crystal, space group, case, method, remark, result
the reaction N2H4* + Cl* → NH2NH* + HCl* on Ir(111) precovered with 7.8 Cl per nm², -, 1.03 nm² cell, optB88-vdW//rev-vdW-DF2, "the same calculation in rev-vdW-DF2 missed its lab check on clean surfaces' barriers; the layer rearranges into a higher form than its reference, and a lower one may exist; the barrier may be too high, as the path starts above the reactants' lowest state; the search may have missed a lower arrangement of the layer", transition-state energy relative to the separately adsorbed reactants 1.15 eV
o-hafnium(IV) oxide, "Pca21, orthorhombic", "titanium–hydrogen complex (Ti_Hf–H_i), charge 0, spin 1/2, about C1 symmetry, nucleus: O with 1 H at 0.97 Å, 1 Ti at 2.15 Å and 2 Hf at 2.25 to 2.29 Å, 2.15 Å from the atom with the most spin", DD-PBE0 on HSE06 geometries, the electron may be partly the host's own, ¹⁷O isotropic hyperfine coupling constant 2.86 MHz; anisotropic part b of the ¹⁷O hyperfine interaction (A∥ = a_iso + 2b) -1.25 MHz; ¹⁷O NQCC -6.13 MHz; net unpaired spin inside the atomic Voronoi polyhedron 0.008 electrons